Computed values

compound & symmetry & system & theory & remark & effective mass of electrons [m_e] \\
\hline
Si2CN4 & Aea2, no. 41 & (010)-plane biaxial strain: -4.5%, cell clamped out of plane & DFT (PBEsol) & - & 0.71 \\
ordered GeS1.5Se0.5 & - & free-standing 2D crystal, constrained to the Sn2S3Se lattice & DFT (r2SCAN) & doubtful & 0.37 \\
NaCaIrH6 & P4/nmm & -0.8% biaxial strain in the (001) plane & DFT (LDA) & - & 0.53 \\
Rb2GeBr3Cl2I & P1, no. 1 & - & optB88-vdW & - & 0.89 \\
AuInGeSe2S2 & C2 & -1.6% uniaxial strain along [100] & DFT (r2SCAN) & - & 0.16 \\
KPbCoH6 & Cm, no. 8 & - & MGGAC & doubtful & 0.91 \\
Ca3Al3Sn2SbO14 & P321, no. 150 & - & DFT (PBEsol) & - & 0.39 \\
C2I4O2Pt2 & C2/c & at 4 GPa & rVV10 & - & 0.97 \\